First-principles data

compound, symmetry, case, method, remark, result
Ge-III, -, "substitutional rhenium (Re_Ge) (site 1 of 2), substituted fraction x = 1/48", B1WC, -, total magnetization of the cell 1 Bohr magnetons; maximum atom-resolved spin moment 0.824 Bohr magnetons
orthorhombic MgNiIn(010), Pnma, thickness t = 10.7 Å, rMS-RPBEl, doubtful: it includes the strain energy of another functional's geometry, surface energy γ 0.98 J m-2
tetragonal CaMgMo2O8, P422, -, GGA-PBEsol, doubtful, hole effective mass (harmonic mean over directions) 1.801 m0
monoclinic Ba3Pt7Ga2, C2/m, -, MACE-MPA-0 (machine-learned potential), -, compression modulus 98 GPa
trigonal MgHg2Zn3Te6, P3m1, "aluminum substituting for mercury (Al_Hg) (site 2 of 2), substituted fraction x = 1/8", HSE, doubtful: it includes the strain energy of another functional's geometry, substitutional energy 0.41 eV
orthorhombic MoNi5, Cmmm, "palladium substituting for nickel (Pd_Ni) (site 3 of 3), substituted fraction x = 1/30", r2SCAN+rVV10, -, electronic density of states near the Fermi level (within about 0.4 eV) 1.022 states/eV per atom
GaAl3P2Sb2, Cm, "Ge substituting for P (next to 2 Al and 2 Ga), 1 in 12", GGA-PBEsol, -, calculated largest energy gap near the Fermi level 0.572 eV; calculated energy gap between occupied and unoccupied states 0.000 eV
rhombohedral Mg2YBiO6, R3, "antimony substituting for bismuth (Sb_Bi), substituted fraction x = 1/4", HSE, -, calculated largest energy gap near the Fermi level 3.547 eV; calculated energy gap between occupied and unoccupied states 3.547 eV